r2SCAN+rVV10 run on Ga2AlAsSe3 (0 1 0) (Cm, monoclinic), Ga2AlAsSe3 termination above Ga2AlAsSe3, from the bulk band edges finished: IP = 5.32 eV
r²SCAN run on intermetallic Pr5Ni6In11 (0 1 0) (Cmmm, orthorhombic), In termination above 2 Pr finished: scalar surface stress ½ Tr f (positive if tensile) = 2.1 N/m
HSE run on zinc beryllium selenide (ZnBe2Se3) (Cc, monoclinic), lithium substituting for beryllium, position 4a, x/a = 0.0, y/b = 0.25, z/c = 0.5 finished: (0/-) thermodynamic transition level above the valence band edge = 0.10 eV, (0/-) thermodynamic transition level below the conduction band edge = 3.43 eV
r2SCAN+rVV10 with HSE06 band edges run on BaTe (P63/mmc), Na on Ba's site, in the growth that favours it most (remark: further charges may be stable) finished: formation energy at the VBM for charge state +1 = 0.99 eV, formation energy at the VBM for charge state 0 = 0.95 eV, formation energy at the VBM for charge state -1 = 1.15 eV
r2SCAN with HSE06 band edges run on spinel AgIn5S8, silver self-interstitial, at the defect's most favorable μ limit finished: energy of defect formation with the Fermi level at the gap centre = 0.29 eV
r2SCAN+rVV10 with HSE06 band edges run on Mg4TeSe2S (P-4m2), Tm on Mg's site, site 2g at 0 0.5 0.61 (remark: further charges may be stable) finished: number of unpaired non-4f electrons (q = +1) = 0.00, number of unpaired non-4f electrons (q = 0) = 1
r2SCAN+rVV10 with HSE06 band edges run on Mg2Ga2SeS4 (P-3m1, trigonal), nitrogen substituting for sulfur, defect at 2d (1/3, 2/3, 0.4), optimal synthesis conditions for its formation finished: formation energy at the VBM for charge state 0 = 2.05 eV, formation energy at the VBM for charge state -1 = 2.21 eV
r2SCAN+rVV10 with HSE06 band edges run on cadmium zinc telluride (Cd2ZnTe3) (Cc, monoclinic), cobalt substituting for zinc, at the defect's most favorable μ limit finished: energy of defect formation with the Fermi level at the gap centre = 0.40 eV
r2SCAN+rVV10 with HSE06 band edges run on 2H-MoSeS (P63mc), S vacancy, in the growth that favours it most finished: formation energy at the VBM for charge state 0 = 1.88 eV, formation energy at the VBM for charge state -1 = 2.88 eV, formation energy at the VBM for charge state -2 = 4.46 eV
r²SCAN run on Sr3(BO3)P (0001) (P6_3/mmc, hexagonal), a half layer of P termination above Sr, from the bulk band edges finished: E_vac − E_CBM = 2.79 eV
r2SCAN with HSE06 band edges run on scandium tungsten oxide (Sc2WO6) (P4_2/mnm, tetragonal) (remark: only lower bounds) finished: p-type pinning level above the valence band edge = 1.75 eV, n-type doping limit below the CBM = 0.44 eV
r²SCAN run on inverse spinel Zn2SnO4 (1 1 0) (Imma, orthorhombic), a half layer of Zn termination above ZnSnO4 finished: out-of-plane displacement of outer zinc atoms (positive away from the slab centre) = -0.73 Å
r2SCAN+rVV10 run on K3Os(SO2)(CN)4·H2O (0 1 0) (P-1, triclinic), H termination above OH (out of ONH), N (out of ONH) and KC finished: out-of-plane displacement of outer hydrogen atoms (positive away from the slab centre) = -0.45 Å
r²SCAN run on ScRu2Al (P4/mmm), (001) surface, ending in half a plane of Ru over ScAl finished: surface energy per unit area = 2.29 J m⁻²
r2SCAN with HSE06 band edges run on beryllium oxide (BeO) (P4_2/mnm, tetragonal), oxygen self-interstitial finished: (+/0) thermodynamic transition level above the valence band edge = 1.09 eV, (+/0) thermodynamic transition level below the conduction band edge = 8.05 eV, (0/-) thermodynamic transition level above the valence band edge = 4.61 eV, (0/-) thermodynamic transition level below the conduction band edge = 4.53 eV, (-/2-) thermodynamic transition level above the valence band edge = 4.64 eV, (-/2-) thermodynamic transition level below the conduction band edge = 4.50 eV
PBE0 run on alpha-CaF2, sodium-sodium pair (Na(Ca)–Na(Ca)) finished: E_b ((Na(Ca)–Na(Ca))^+ formed from Na(Ca)^0 + Na(Ca)^+, > 0 is attractive) = 0.43 eV, E_b ((Na(Ca)–Na(Ca))^0 formed from Na(Ca)^0 + Na(Ca)^0, > 0 is attractive) = 0.44 eV, E_b ((Na(Ca)–Na(Ca))^- formed from Na(Ca)^- + Na(Ca)^0, > 0 is attractive) = 0.33 eV, E_b ((Na(Ca)–Na(Ca))^2- formed from Na(Ca)^- + Na(Ca)^-, > 0 is attractive) = -0.52 eV
r2SCAN with HSE06 band edges run on scheelite YNbO4, zirconium substituting for yttrium (remark: further charges may be stable) finished: unpaired-electron count n_unp at a net charge of +1 = 0.00, unpaired-electron count n_unp at a net charge of 0 = 1
r²SCAN run on Sc5Ge2Te2 (0 0 1) (Cmce, orthorhombic), a half layer of ScTe2 termination above Ge finished: scalar surface stress ½ Tr f (positive if tensile) = 0.3 N/m
r2SCAN with HSE06 band edges run on BaIn2O4 (P21/m), In vacancy, site 2e at 0.84 0.25 0.89 finished: (0/2-) thermodynamic transition level above the valence band edge = 1.46 eV, (0/2-) thermodynamic transition level below the conduction band edge = 2.24 eV, (2-/3-) thermodynamic transition level above the valence band edge = 1.82 eV, (2-/3-) thermodynamic transition level below the conduction band edge = 1.88 eV
DD-RSH-CAM run on orthorhombic ZnSiN2 (Pna21), N vacancy, site 4a at 0.11 0.15 0.41 (remark: further charges may be stable) finished: (3+/+) thermodynamic transition level above the valence band edge = 1.38 eV, (3+/+) thermodynamic transition level below the conduction band edge = 4.11 eV, (+/0) thermodynamic transition level above the valence band edge = 4.20 eV, (+/0) thermodynamic transition level below the conduction band edge = 1.30 eV, (0/-) thermodynamic transition level above the valence band edge = 4.57 eV, (0/-) thermodynamic transition level below the conduction band edge = 0.93 eV
HSE run on cubic Sc2O3 (1 1 1), 3 O termination above 3 O and 3 O, from the bulk band edges finished: E_vac − E_CBM = 1.77 eV
r²SCAN run on scandium iridium telluride (Sc6IrTe2) (P-62m, hexagonal), (10-10) surface plane, Sc termination above Te finished: E_vac − E_F = 3.24 eV
HSE run on zinc rhodium selenide (ZnRh2Se4) (Fd-3m, cubic), rhodium vacancy defect finished: (-/2-) thermodynamic transition level above the valence band edge = 0.93 eV, (-/2-) thermodynamic transition level below the conduction band edge = 0.40 eV, (2-/3-) thermodynamic transition level above the valence band edge = 1.24 eV, (2-/3-) thermodynamic transition level below the conduction band edge = 0.09 eV
r2SCAN with HSE06 band edges run on copper indium gallium sulfide (Cu2InGaS4) (I-4, tetragonal), interstitial hydrogen, at the defect's most favorable μ limit finished: energy of defect formation with the Fermi level at the gap centre = 1.70 eV
HSE run on lead telluride (PbTe2) (Pa-3, cubic), (1 1 0) surface plane, Te termination above Pb (out of Pb2Te2) and Te, from the bulk band edges finished: IP = 4.37 eV
HSE run on CoSbS (1 1 0) (P2_13, cubic), CoSbS termination above Co, from the bulk band edges finished: E_vac − E_CBM = 4.57 eV
r2SCAN with HSE06 band edges run on podlesnoite (BaCa2(CO3)2F2), potassium substituting for barium (remark: further charges may be stable) finished: unpaired-electron count n_unp at a net charge of 0 = 1, unpaired-electron count n_unp at a net charge of -1 = 0.00
DD-RSH-CAM run on Sc2CF2 (P-3m1, trigonal), boron substituting for carbon finished: (+/0) thermodynamic transition level above the valence band edge = 0.89 eV, (+/0) thermodynamic transition level below the conduction band edge = 1.31 eV, (0/-) thermodynamic transition level above the valence band edge = 1.43 eV, (0/-) thermodynamic transition level below the conduction band edge = 0.77 eV
r2SCAN with HSE06 band edges run on Mg2ZnSeS2 (Cmc21), F on Se's site finished: E_ZPL (hole capture, initial charge 0) = 2.71 eV, Franck–Condon shift for hole capture at charge 0 = 1.23 eV, ⟨ħω⟩ (h⁺ capture, initial q = 0) = 26 meV, lower limit of the Huang-Rhys parameter for hole capture at q = 0 = 48.3, ΔE_b (classical, nonradiative hole capture, q = 0) = 0.44 eV, photoluminescence peak energy for radiative recombination of a valence-band hole with the defect in charge state 0 = 1.48 eV
r2SCAN with HSE06 band edges run on CsSb(PO4)2 (P-3), Cs vacancy (remark: further charges may be stable) finished: zero-phonon line for electron capture in charge state 0 = 3.47 eV, relaxation energy E_rel (electron capture, initial charge 0) = 1.34 eV, average phonon energy for electron capture in charge state 0 = 97 meV, Huang–Rhys factor (lower bound) for electron capture in the 0 charge state = 13.9, classical NMP barrier (e⁻ capture, initial charge state 0) = 0.84 eV, vertical emission energy for radiative electron capture by the 0 state = 2.13 eV
r2SCAN with HSE06 band edges run on MgSiAsP (Cc, monoclinic), silicon vacancy defect (remark: further charges may be stable) finished: (2+/+) thermodynamic transition level above the valence band edge = 0.65 eV, (2+/+) thermodynamic transition level below the conduction band edge = 1.22 eV, (+/0) thermodynamic transition level above the valence band edge = 0.71 eV, (+/0) thermodynamic transition level below the conduction band edge = 1.15 eV, (0/2-) thermodynamic transition level above the valence band edge = 1.75 eV, (0/2-) thermodynamic transition level below the conduction band edge = 0.11 eV
HSE run on m-HfO2, barium-calcium pair (Ba(Hf)–Ca(Hf)) (remark: the host may rearrange around Ba_Hf–Ca_Hf(+1); a lower state of Ba_Hf–Ca_Hf(+1) may be missing; the host may rearrange around Ba_Hf(+1); a lower state of Ba_Hf(+1) may be missing; the host may rearrange around Ca_Hf(0)) finished: E_b ((Ba(Hf)–Ca(Hf))^+ formed from Ba(Hf)^+ + Ca(Hf)^0, > 0 is attractive) = 1.82 eV